Simulation summary

When SiHCl₃/TaSi₂(101̄2) (Si termination, CH₃ precoverage 7.9 nm⁻²) (periodic surface cell of 1.53 square nanometres) is calculated with optB88-vdW//rev-vdW-DF2 (remark: the same calculation in rev-vdW-DF2 missed its lab check on clean surfaces; the surface itself rearranges; an adsorbed state may be short-lived; the layer has a lower arrangement that the search missed), the ΔE_ads relative to the clean surface (positive = weaker adsorption) is 0.02 eV.
When a C atom (bonded to H and 2 C, and to Cu of the surface; one of 3 alike) of intact adsorbed pyridine on bare Cu(100) (coverage 0.99 per nm²) is calculated with RPBE ΔSCF on r2SCAN+rVV10 geometries (remark: not checked against measurements), the core-level C 1s binding-energy shift (relative to C bonded to H and 2 C in gaseous pyridine, a mean over 3 such atoms, after adding the adsorbate-free surface's work function) is -2.06 eV.
We ran PBEsol on HSE06 geometries on Ru on Ti's site in tetragonal SrTiO3 (space group I4/mcm) (charge +2, spin 1, about C1 symmetry, nucleus: Ru with 6 O at 1.86 to 1.97 Å, part of the defect and with the most spin) (remark: some of the distortion may be the host's own) and found that its spin-up minus spin-down electron count in the atom's Voronoi cell is 1.112 electrons.
We ran r2SCAN+rVV10 on the etch step (*Ge)SiI3 → *GeI + SiI2(g) (SiI2 leaving) on Ge(111), with one H on each top Ge atom (1.25 nm² cell) (remark: this method missed its lab check on desorption) and found that its reaction energy to separated products is 1.75 eV and its desorption energy E_des of the volatile product is 0.66 eV.
We ran HSE06 on Al on Zr's site next to Ge on Zr's site in monoclinic ZrO2 (space group P21/c) (in its lowest form at each charge) (remark: its two charges lie on unlike sites or axes; not checked against measurements) and found that its Fermi level above EV at which the stable charge state changes between -1 and -3, for a hydrostatic volume change of -1.5% is 4.042 eV, its Fermi level above EV at which the stable charge state changes between -1 and -3, for a hydrostatic volume change of +1.5% is 3.825 eV, its (-1/-3) charge transition level above the VBM at -2% biaxial strain in the (001) plane is 4.339 eV, its (-1/-3) charge transition level above the VBM at +2% biaxial strain in the (001) plane is 3.631 eV, its CTL (-1/-3) referenced to the valence band edge at -1% strain, uniaxial loading along [100] is 4.018 eV and its CTL (-1/-3) referenced to the valence band edge at +1% strain, uniaxial loading along [100] is 3.829 eV.
When a Ca dopant on an Al site in w-aluminum nitride (charge 0, spin 1/2, about Cs symmetry, nucleus: Al with 4 N at 1.88 to 1.90 Å, 3.27 Å from the atom with the most spin) is calculated with r2SCAN on HSE06 geometries (remark: the isotropic part lacks core polarization), the isotropic ²⁷Al HFCC is -0.09 MHz and the ²⁷Al anisotropic hyperfine constant b (A∥ = a + 2b) is 0.66 MHz.
We ran LAK on r2SCAN geometries on an O atom (bonded to 3 In and 1 Ga at 2.07 to 2.20 Å) in amorphous In-Ga oxide (In:Ga = 2:1) (defect-free, quenched sample 4) (remark: such values missed their lab check; a learned potential made the glass) and found that its NQCC C_Q for ¹⁷O is -1.60 MHz.
When the homogeneous gas-phase protolytic reaction between W(CH₃O)₂F₄ and CH₃OH producing W(CH₃O)₃F₃ and HF is calculated with r2SCAN-D4//ωB97X-D3(BJ) (remark: the same calculation in ωB97M-V missed its lab check on transition metals' reaction enthalpies), the reaction enthalpy ΔHr (298 K) is 11.4 kJ/mol.
We ran r2SCAN+rVV10 on the reaction In-O-H* + ZrCl4 → In-O-ZrCl3* + HCl (next cycle's ligand exchange; following O-H* + InMe3 → O-InMe2* + CH4 and then O-InMe2* + H2O → O-InMe(OH)* + CH4 and then O-InMe(OH)* + H2O → O-In(OH)2* + CH4; the grafted In is bonded to one O and one OH of the surface) on α-cristobalite SiO₂(101) slab with 4.9 single Si–OH groups per square nanometer of surface (computational cell spanning 1.63 nm^2) (remark: the starting surface has a lower form) and found that its pre-reaction HOMO level of the slab relative to E_vac is -7.62 eV, its E_LUMO − E_vac of the slab before reaction is -2.60 eV and its outward dipole moment of the cell at the transition state relative to the unreacted surface is -0.65 e Å.
When a Mg dopant on a C site in β-silicon carbide (RTA, T = 300 K, q = +1, S = 1/2, Mg displaced into an interstitial-vacancy-like configuration, defect density 1e20 cm⁻³, without electron-phonon scattering) is calculated with HSE06 (partly with r2SCAN force constants) + T-matrix and Boltzmann transport (remark: the same calculation in r2SCAN missed its lab check on dopants that give free carriers; the defect's scattering is probably a little low; leaves out scattering by the defect's spin or reorientation; may not be converged in the phonon mesh; rough, as its electronic state depends on the k-points), the frequency at which the cumulative κL reaches 50% of its total is 1.9 THz and the phonon mean free path at 50% cumulative thermal conductivity is 3000 nm.
When N replacing O near the interface of an amorphous HfO₂ layer on amorphous InGaZn₄O₇ (distance to interface 2 = 2.9 Å, in a-InGaZn₄O₇, nearest neighbors 1 × Ga, 3 × Zn) is calculated with HSE06 (remark: one site in one model; a metastable level; the glass itself may hold the carrier; includes a wider rearrangement of the stack; not converged with the cell's size; its depth differs with its charge; this method missed its lab check; includes rebonding), the vertical transition level relative to the a-InGaZn₄O₇ valence band maximum, q = +1 → +2 is 0.55 eV, the ionic relaxation energy in charge state +2 after a vertical transition from charge state +1 is 1.52 eV and the ΔQ between the relaxed geometries of charge states +2 and +1 is 8.6 amu^½ Å.
We ran B2GP-PLYP-D3(BJ)//ωB97X-D3(BJ) on the gas-phase dissociative electron attachment e⁻ + Sc(NEtMe)2(OH) → Sc(NEtMe)2 + OH⁻ (remark: not checked against measurements) and found that its thermochemical threshold Eth(0 K) is 3.83 eV.
When Al–F bond cleavage in adsorbed AlF on Rh(100), leaving Al* and F* is calculated with harmonic transition-state theory on rev-vdW-DF2 (remark: this method missed its lab check on barriers), the log₁₀ of the forward rate constant kf (s⁻¹) at 200 °C is -9.2, the log₁₀ of the forward rate constant kf (s⁻¹) at 300 °C is -5.4, the log₁₀ of the forward rate constant kf (s⁻¹) at 400 °C is -2.7, the log10 of the reverse rate constant in s⁻¹ at 300 °C, per site at unit coverages is 9.4 and the log10 of the reaction probability per incident gas molecule at 300 °C is 0.0.
When the reaction P-O + HCl → P-Cl + H-O of one molecule with one P-O bond in borophosphosilicate glass (BPSG) with 3 B and 2 P atoms per 14 Si atoms (Si₂₈B₆P₄O₇₅ cell) (single representative site, bond length 1.56 Å, bond angle 138° at the leaving O, nearest neighbors 4 O for the attacked P and 1 P and 1 Si for the leaving O) is calculated with rev-vdW-DF2 on r2SCAN+rVV10 geometries (remark: not checked against measurements; the glass is a bond-switching model), the pre-reactive complex energy relative to the separated reactants (free molecule and empty glass) is -0.41 eV.
We ran TASK on interstitial Si near the interface of Si4O5N2 on Si(001) (1.2 Å into the Si from interface 1, bonded to 1 N + 1 O + 1 Si at charge +2, bonded to 1 N + 3 Si at charge 0) (remark: one site in one model; shallow levels aren't counted) and found that its charge state of lowest formation energy with EF at the silicon valence band edge is 1 e and its q at EF = E_CBM of Si is 0.00 e.
We ran r2SCAN with semicore states on an O atom (bonded to 2 Ga and 1 Zn at 1.83 to 2.18 Å) in amorphous oxide of Ga and Zn in the atomic ratio 1:1 (quenched structure 4, no defects) (remark: such values missed their lab check; a learned potential made the glass) and found that its NQCC C_Q for ¹⁷O is -5.80 MHz.
We ran DD-PBE0 on HSE06 geometries on a F dopant on a N site next to an As dopant on a N site in wurtzite gallium(III) nitride (charge +1, spin 1/2, about C1 symmetry, nucleus: Ga with 3 N at 1.93 to 1.94 Å and 1 As at 2.31 Å, 3.69 Å from the atom with the most spin) (remark: this charge is never the stable one; the isotropic part lacks core polarization) and found that its Fermi contact term for ⁶⁹Ga is 45.1 MHz and its ⁶⁹Ga anisotropic hyperfine parameter b (A∥ = a + 2b) is 3.06 MHz.
We ran rev-vdW-DF2 on r2SCAN+rVV10 geometries on the reaction As-As + HCl → As-Cl + H-As of one molecule with one As-As bond in As₂Se₃ in the amorphous state (representative site, As–As bond 2.52 Å, attacked As bound to 2 Se and 1 As, leaving As bound to 2 Se and 1 As at 93° and 106° to the bond) (remark: the same calculation in r2SCAN+rVV10 missed its lab check on reaction energies; a learned potential made the glass) and found that its reaction energy ΔE referenced to the isolated molecule and the bare glass, negative if favorable is 0.10 eV.
When a Fe dopant on a Ga site next to a F dopant on an O site in monoclinic gallium(III) oxide (charge +1, spin 5/2, on the O site with 3 Ga at a mean 1.91 Å and the Ga site with 6 O at a mean 2.00 Å, about C1 symmetry, nucleus: O with 3 Ga at 1.87 to 2.12 Å and 1 Fe at 1.98 Å, 1.98 Å from the atom with the most spin) is calculated with HSE06, the smallest-magnitude principal value of the ¹⁷O hyperfine tensor is -8.78 MHz, the ¹⁷O HFC principal value Aii (second largest in magnitude) is -9.31 MHz, the ¹⁷O A-tensor eigenvalue of largest magnitude is -19.6 MHz and the core-polarisation term of the isotropic ¹⁷O HFCC is 3.45 MHz.
We ran r2SCAN+rVV10 on polar orthorhombic HfO₂ (space group 29) with cation-site Be at 3.12% and compensating O vacancies on 1.56% of the O sublattice (film orientation (111), biaxial strain +2%, one Hf₃₁BeO₆₃ SQS, switching path: uniform, polar ↔ spacer layer swap) (remark: not checked against measurements; another path to the same state is lower) and found that its switching barrier Eb is 75.6 meV per formula unit.
When the reaction AlH2(acac)* → AlH(acac)* + H* on Al-terminated NiAl(100) (acac: acetylacetonate) is calculated with harmonic transition-state theory on r2SCAN+rVV10//rev-vdW-DF2 (remark: the same calculation in rev-vdW-DF2 missed its lab check on barriers; a bond is so stretched that an adsorbate may be little more than its pieces), the log₁₀ of the forward rate constant kf (s⁻¹) at 200 °C is 9.4, the log₁₀ of the forward rate constant kf (s⁻¹) at 300 °C is 10.1 and the log₁₀ of the forward rate constant kf (s⁻¹) at 400 °C is 10.5.
When CH3CH(CH3)OH adsorbed on Ru(0001) precovered with 4.9 C2H5 per nm² (1.02 nm² cell) is calculated with r2SCAN+rVV10//rev-vdW-DF2 (remark: the same calculation in rev-vdW-DF2 missed its lab check on clean surfaces; the layer has a lower arrangement that the search missed; the search may have missed a lower arrangement of the layer), the adsorption energy, with more negative values meaning stronger binding is -0.79 eV and the ΔE_ads relative to the clean surface (positive = weaker adsorption) is 0.32 eV.
When a Zn dopant on a Ga site next to a Si dopant on an As site in ZB gallium(III) arsenide (charge -1, spin 1/2, about C3v symmetry, nucleus: Ga with 1 Si at 2.38 Å and 3 As at 2.46 to 2.49 Å, 2.38 Å from the atom with the most spin, mean of 3 alike) is calculated with HSE06 (remark: the isotropic part lacks core polarization), the Fermi contact term for ⁶⁹Ga is -15.8 MHz and the ⁶⁹Ga anisotropic hyperfine parameter b (A∥ = a + 2b) is 4.07 MHz.
We ran transition-state theory with Eckart tunneling on r2SCAN-D4//ωB97X-D3(BJ) on the gas-phase ligand exchange PtF6 + TiCl4 → PtClF5 + TiCl3F (remark: not checked against measurements; in ωB97M-V at 300 °C it's limited by collisions, so only an upper bound; overstated, as the saddle lies below the reactants; the pair may be trapped as a complex; strong spin-orbit coupling is left out) and found that its base-10 logarithm of the limiting high-pressure rate constant k∞ in cm³ molecule⁻¹ s⁻¹ at 100 °C is -14.1, its base-10 logarithm of the limiting high-pressure rate constant k∞ in cm³ molecule⁻¹ s⁻¹ at 200 °C is -14.0, its base-10 logarithm of the limiting high-pressure rate constant k∞ in cm³ molecule⁻¹ s⁻¹ at 300 °C is -13.9 and its base-10 logarithm of the limiting high-pressure rate constant k∞ in cm³ molecule⁻¹ s⁻¹ at 400 °C is -13.9.
We ran r2SCAN+rVV10 on a surface Co atom (bonded to 9 Co, and to O of the adsorbate; 0.2 Å above the adsorbate-free surface's top heavy atom) beside intact adsorbed BuOH on adsorbate-free Co (0001) facet (coverage 1.19 × 10¹⁴ cm⁻²) and found that its Co-Co bond length (min) is 2.48 Å, its maximum Co–Co bond length is 2.50 Å and its bond length between surface Co and adsorbate O is 2.12 Å.
We ran r2SCAN+rVV10 on the short-circuited WN/wz-ZnO/WN heterostructure (W-terminated electrodes, all layers (0001)-oriented) (8 cation planes thick, NiAs-type WN strained to fit the film, single domain, planes counted from the interface that the polarization points away from) (remark: not checked against measurements; an interface reacted) and found that its out-of-plane polar cation–anion displacement in cation layer 7 is 0.53 Å and its out-of-plane polar cation–anion displacement in cation layer 8 is 0.44 Å.
When a free-standing (110) film of 8 cation layers cut from monoclinic (P21/c) Hf0.5Zr0.5O2 (Hf and Zr in alternate planes, with 1 × (O added as a peroxide) on each face per 38 Å² cell) is calculated with r2SCAN+rVV10 (remark: not checked against measurements), the surface energy γ (mean of both faces, relative to the crystal and free O2 at 0 K) is 1.83 J/m^2, the excess energy over the bulk monoclinic (P21/c) polymorph and free O₂ molecules at 0 K is 546.7 meV per cation, the E(parent bulk) − E(monoclinic P21/c bulk) is 0.4 meV per cation, the reaction energy per O added to the bare film as a peroxide from O₂ (negative if favourable) is 0.069 eV, the magnitude of the vacuum-level offset between the two faces is 0.09 eV and the ionisation energy change ΔIE from the bare film (bulk band-edge reference, two-face average) is 0.46 eV.
When an extra Zr atom in amorphous HfO2 (charge +4, Fermi level at mid-gap, mean over cells' lowest sites) is calculated with PBEsol on r2SCAN geometries (remark: not checked against measurements; a learned potential made the glass; this method may prefer other sites), the solution energy with bulk zirconium as the reference state is -3.76 eV and the solution energy relative to a free zirconium atom is -10.55 eV.
We ran PBEsol on wurtzite AlN with 12.5% Zn and 4.17% W on the cation sublattice (zero stress, single Al₄₀Zn₆W₂N₄₈ SQS, lowest-energy unconstrained switching path found, 48 f.u. reversed) (remark: not checked against measurements) and found that its switching barrier Eb is 83.8 meV per formula unit.
When the band of the bend of NH bonded to three Hf (mixed with the twist of NH2 bonded to two Hf; bend of OH bonded to three Hf; the lower in wavenumber of 2 such; 2 modes per cell) at the reacting site after the step N-H* + HfCl4 → N-HfCl3* + HCl on monoclinic HfO₂(001) surface after amination, with 3.8 bridging NH₂ per nm² and 3.8 bridging OH per nm² (slab model with a cell area of 1.1 nm²) is calculated with PBEsol (remark: such values missed their lab check in r2SCAN+rVV10; the product may have lower forms), the intensity-weighted band center in the harmonic approximation is 683 1/cm.
We ran HSE06 on an Y dopant on an Al site next to a C dopant on an Al site in sapphire (aluminum oxide) (lowest-energy configuration for each charge state) (remark: the supercell may bias an open shell's anisotropy; not checked against measurements) and found that its Fermi level above EV at which the stable charge state changes between +1 and 0, for a hydrostatic volume change of -1.5% is 4.638 eV, its Fermi level above EV at which the stable charge state changes between +1 and 0, for a hydrostatic volume change of +1.5% is 4.721 eV, its (+1/0) charge transition level above the VBM at -2% biaxial strain in the (001) plane is 4.420 eV, its CTL (+1/0) from the valence band edge at -1% strain, [100] uniaxial loading, most favourable orientation is 4.628 eV and its CTL (+1/0) from the valence band edge at +1% strain, [100] uniaxial loading, most favourable orientation is 4.683 eV.
When a Cd dopant on an In site next to a Cd dopant on an In site in zinc-blende indium(III) phosphide (charge -1, spin 1/2, about C2v symmetry, nucleus: P with 3 In at 2.54 to 2.55 Å and 1 Cd at 2.58 Å, 4.14 Å from the atom with the most spin, mean of 2 alike) is calculated with DD-PBE0 on HSE06 geometries (remark: probably depends on the cell's size), the spin-up minus spin-down electron count in the atom's Voronoi cell is 0.092 electrons.